bare monoclinic HfO2(001), N atom (bonded to N, and to O and Hf of the surface) of intact adsorbed N2O, coverage 0.95 per nm²
functional: r²SCAN ΔSCF on r²SCAN+rVV10 geometries
remark: not checked against measurements; the surface is metastable, as it has a lower form; less sure, as electrons probably drifted into a level that the hole pulls down
core-level N 1s binding-energy shift (relative to N bonded to N in gaseous N2O): -1.51 eV
final-state (screening) part of the N 1s shift (relative to N bonded to N in gaseous N2O): -2.87 eV

GaN, Ir in an interstitial position (Irᵢ), charge +3, atom: N with 4 Ga at 2.00 to 2.07 Å and 1 Ir at 2.22 Å, 2.2 Å from the defect
functional: r²SCAN ΔSCF
remark: such values missed their lab check
core-level N 1s binding-energy shift (relative to the perfect crystal): 1.78 eV
initial-state part of the N 1s shift (relative to the perfect crystal): 2.11 eV
final-state (screening) part of the N 1s shift (relative to the perfect crystal): -0.33 eV

SiO₂(101) (α-cristobalite, single SiOH: 4.9 nm⁻²), N atom (in C10H18HfNO; bonded to 2 C and Hf) of the adsorbed product of the step O-Hf(C5H5)(NMe2)2* + iPrOH → O-Hf(C5H5)(NMe2)(OiPr)* + HNMe2 (earlier: HfCp(NMe2)3 binds at O-H and loses NMe2 as HNMe2), 0.61 nm⁻² coverage
functional: PBEsol ΔSCF on r²SCAN+rVV10 geometries
remark: not checked against measurements; the product may have lower forms
core-level N 1s binding-energy shift (relative to N bonded to 2 C and Hf in gaseous HfCp(NMe2)3, a mean over 3 such atoms): 0.26 eV

pristine β-Si₃N₄(0001), N atom (bonded to 2 C and Ta; one of 3 alike) of intact adsorbed Ta(NMe2)5, 0.67 nm⁻² coverage
functional: HSE06 ΔSCF on r²SCAN+rVV10 geometries
remark: not checked against measurements; the surface is metastable, as it has a lower form; at best metastable, as a reacted form is lower
core-level N 1s binding-energy shift (relative to N bonded to 2 C and Ta in gaseous Ta(NMe2)5, a mean over 5 such atoms): 1.21 eV

Si(100)-(2×1), with one OH and one H on each dimer, and every OH on the same side of the row, N atom (in C12H31MoN4; bonded to C and Mo; one of 2 alike) of reacted Mo(NtBu)2(NMe2)2 (turned into C12H31MoN4 (with H from the slab, on O)), coverage 0.42 per nm²
functional: HSE06 ΔSCF on r²SCAN+rVV10 geometries
remark: not checked against measurements; the surface is metastable, as it has a lower form; other products may be lower; less sure, as electrons probably drifted into a level that the hole pulls down
core-level N 1s binding-energy shift (relative to N bonded to C and Mo in gaseous Mo(NtBu)2(NMe2)2): -0.39 eV

Si₃N₄/GaN (polar faces), N atom (bonded to 2 Si at 1.68 to 1.72 Å and 1 Ga at 1.91 Å; 2.7 Å from the defect's centre; 1.1 Å into the amorphous Si3N4 from the interface at the Ga face (0001) of GaN) at an N dangling bond (backed by two Si and one Ga) (charge -1; 1.2 Å into the amorphous Si3N4 from the interface at the Ga face (0001) of GaN) in a stack
functional: r²SCAN ΔSCF on HSE06 geometries
remark: atoms' shifts narrowly missed their lab check; one small model of the interface
core-level N 1s binding-energy shift (relative to the same atom without the defect): -0.75 eV

bare Cu(111), N atom (bonded to 2 C and Si, and to Cu of the surface) of intact adsorbed trimethyl(pyrrolidino)silane, coverage 0.67 per nm²
functional: r²SCAN ΔSCF on r²SCAN+rVV10 geometries
remark: not checked against measurements
core-level N 1s binding-energy shift (relative to N bonded to 2 C and Si in gaseous SiMe3(NC4H8), after adding the adsorbate-free surface's work function): 0.08 eV
initial-state part of the N 1s shift (relative to N bonded to 2 C and Si in gaseous SiMe3(NC4H8), after adding the adsorbate-free surface's work function): 2.33 eV
final-state (screening) part of the N 1s shift (relative to N bonded to 2 C and Si in gaseous SiMe3(NC4H8), after adding the adsorbate-free surface's work function): -2.25 eV

Si₃N₄ on (001) silicon, N atom (bonded to 3 Si at 1.75 to 1.77 Å; 2.2 Å from the defect's centre; 4.4 Å into the amorphous Si3N4 from the interface) at interstitial H (charge -1; 4.6 Å into the amorphous Si3N4 from the interface) in a stack
functional: PBEsol ΔSCF on HSE06 geometries
remark: atoms' shifts narrowly missed their lab check; one small model of the interface
core-level N 1s binding-energy shift (relative to the mean line inside the amorphous Si3N4 without the defect): -0.23 eV
initial-state part of the N 1s shift (relative to the mean line inside the amorphous Si3N4 without the defect): -0.13 eV
final-state (screening) part of the N 1s shift (relative to the mean line inside the amorphous Si3N4 without the defect): -0.10 eV